| formula | case | theory | remark | result |
|---|---|---|---|---|
| B on Ta's site in amorphous Ta40W35Si25 | mean over sites | RPBE on r2SCAN geometries | not checked against measurements; a learned potential made the glass; some hops differ from the host atom's; only 1 site gave a value; sites were chosen for an easy hop of the host's atom | E$_{bind}$ to an adjacent Ta vacancy (> 0 for attraction) -0.17 eV; vacancy-assisted diffusion activation energy measured from the Ta self-diffusion value (difference of migration barriers, less the binding to the vacancy) -0.45 eV |
| V on Ta's site in amorphous Ni50Ta50 | mean over sites | PBEsol on r2SCAN geometries | not checked against measurements; a learned potential made the glass; only 2 sites gave a value; sites were chosen for an easy hop of the host's atom | E$_{bind}$ to an adjacent Ta vacancy (> 0 for attraction) -0.46 eV; vacancy-mediated migration barrier into an adjacent Ta vacancy 0.27 eV |
| lithium in place of an tantalum atom in amorphous Ta$_{75}$Si$_{25}$ | mean of the per-site values | DFT (r2SCAN) | not checked against measurements; a learned potential made the glass; sites were chosen for an easy hop of the host's atom | E$_{bind}$ to an adjacent Ta vacancy (> 0 for attraction) 0.20 eV; vacancy-mediated migration barrier into an adjacent Ta vacancy 0.16 eV; vacancy-assisted diffusion activation energy measured from the Ta self-diffusion value (difference of migration barriers, less the binding to the vacancy) -0.55 eV |
| indium in place of an tantalum atom in amorphous Ta$_{75}$Si$_{25}$ | mean of the per-site values | PBEsol on r2SCAN geometries | not checked against measurements; a learned potential made the glass; only 2 sites gave a value; sites were chosen for an easy hop of the host's atom | E$_{bind}$ to an adjacent Ta vacancy (> 0 for attraction) 0.30 eV |
| platinum in place of an tantalum atom in amorphous Ta$_{75}$Si$_{25}$ | mean of the per-site values | RPBE on r2SCAN geometries | not checked against measurements; a learned potential made the glass; sites were chosen for an easy hop of the host's atom | E$_{bind}$ to an adjacent Ta vacancy (> 0 for attraction) 0.18 eV; vacancy-mediated migration barrier into an adjacent Ta vacancy 0.87 eV; vacancy-assisted diffusion activation energy measured from the Ta self-diffusion value (difference of migration barriers, less the binding to the vacancy) 0.23 eV |
| beryllium in place of an tantalum atom in amorphous Ni$_{50}$Ta$_{50}$ | mean of the per-site values | PBEsol on r2SCAN geometries | not checked against measurements; a learned potential made the glass; some hops differ from the host atom's; only 2 sites gave a value; sites were chosen for an easy hop of the host's atom | E$_{bind}$ to an adjacent Ta vacancy (> 0 for attraction) -0.42 eV |
| magnesium in place of an tantalum atom in amorphous Ta$_{39}$Al$_{14}$N$_{47}$ | mean of the per-site values | PBEsol on r2SCAN geometries | not checked against measurements; a learned potential made the glass; sites were chosen for an easy hop of the host's atom | E$_{bind}$ to an adjacent Ta vacancy (> 0 for attraction) -0.20 eV |
| zirconium in place of an tantalum atom in amorphous Cu$_{50}$Ta$_{50}$ | mean of the per-site values | PBEsol on r2SCAN geometries | not checked against measurements; a learned potential made the glass; only 1 site gave a value; sites were chosen for an easy hop of the host's atom | E$_{bind}$ to an adjacent Ta vacancy (> 0 for attraction) 0.77 eV |
| platinum in place of an tantalum atom in amorphous Ru$_{50}$Ta$_{50}$ | mean of the per-site values | PBEsol on r2SCAN geometries | not checked against measurements; a learned potential made the glass; only 2 sites gave a value; sites were chosen for an easy hop of the host's atom | E$_{bind}$ to an adjacent Ta vacancy (> 0 for attraction) 0.01 eV; vacancy-mediated migration barrier into an adjacent Ta vacancy 1.17 eV |
| V substituted at the Ta position in non-crystalline Ta$_2$N | mean of the per-site values | RPBE on r2SCAN geometries | not checked against measurements; a learned potential made the glass; sites were chosen for an easy hop of the host's atom | E$_{bind}$ to an adjacent Ta vacancy (> 0 for attraction) -0.10 eV; vacancy-mediated migration barrier into an adjacent Ta vacancy 0.51 eV; vacancy-assisted diffusion activation energy measured from the Ta self-diffusion value (difference of migration barriers, less the binding to the vacancy) -0.06 eV |